First-principles data

Al6HgZr6C9Sb2 in #164 by r2SCAN+rVV10 → magnetization M 0.00 μ_B/atom
Na4GeNb2TeO12 in #5 by r2SCAN → magnetization M 0.00 μ_B/atom
copper zinc titanium sulfide Cu2ZnTiS4 in #82 by HSE06 → magnetization M 0.00 μ_B/atom
Fe9B2As4 in #121 by r2SCAN → magnetization M 1.12 μ_B/atom
ZnCdSi2P4 in #7 by r2SCAN → magnetization M 0.00 μ_B/atom
Rb4Hf5O12 in P-3 by r2SCAN+rVV10 → magnetization M 0.00 μ_B/atom
Sr2BiAlO6 in R-3 by HSE06 → magnetization M 0.00 μ_B/atom
AsP3S6 in #7 by HSE06+D3 → magnetization M 0.00 μ_B/atom